* C in R-3m, +1% uniaxial deformation along [0001]: GFN1-xTB (tight binding) energy relative to the unstrained cell 0.076 meV/atom, uniaxial stress, positive in tension 0.254 GPa
* NaSrHgBi in F-43m, (001) biaxial strain, ε = -1.5%: DFT (PBEsol) energy relative to the unstrained cell 2.839 meV/atom, mean in-plane stress, positive in tension -0.974 GPa
* LiCuZnHfS₄ in P222, +1% uniaxial deformation along [010]: PET-MAD-S 1.6 (machine-learned potential) energy relative to the unstrained cell 0.227 meV/atom, uniaxial stress, positive in tension 0.356 GPa
* Sr2GaP2O8F2 in P21/c, -0.75% biaxial strain in the (001) plane: hybrid DFT (HSE06) energy relative to the unstrained cell 0.682 meV/atom, mean in-plane stress, positive in tension -1.148 GPa
* Co₃Pt₂ in P-3m1, (0001) biaxial strain, ε = -1.5%: EAM (force field) energy relative to the unstrained cell 6.104 meV/atom, mean in-plane stress, positive in tension -5.113 GPa
* Co₄FePtNi₁₂ in P-1, -2% uniaxial deformation along [100]: MACE-MPA-0 (machine-learned potential) energy relative to the unstrained cell 3.965 meV/atom, uniaxial stress, positive in tension -5.614 GPa
* PtPd3P in C2/m, +2% biaxial strain in the (001) plane, other dimensions held: PET-MAD-S 1.6 (machine-learned potential) energy relative to the unstrained cell 13.16 meV/atom, mean in-plane stress, positive in tension 6.542 GPa
* BaScB₂O₆ in R-3, uniaxial ε_[1-100] = +2%, ε⊥ = 0: DFT (r2SCAN) energy relative to the unstrained cell 2.844 meV/atom, uniaxial stress, positive in tension 3.736 GPa
* Pb4CdS3Se2 in R3m, +1.5% biaxial strain in the (11-20) plane: SevenNet-l3i5 (machine-learned potential) energy relative to the unstrained cell 1.757 meV/atom, mean in-plane stress, positive in tension 0.356 GPa
* zinc-blende HgSe, sheared by +3.6% between the [110] and [001] axes: DFT (PBEsol) energy relative to the unstrained cell 2.546 meV/atom, shear stress 0.793 GPa
* VCo in Pm-3m, -1.5% uniaxial strain along [111]: MEAM (force field) energy relative to the unstrained cell 1.785 meV/atom, uniaxial stress, positive in tension -3.367 GPa
* CaIrO3-type MgSiO₃, -1.2% uniaxial deformation along [100]: r2SCAN+D3(BJ) energy relative to the unstrained cell 2.498 meV/atom, uniaxial stress, positive in tension -7.897 GPa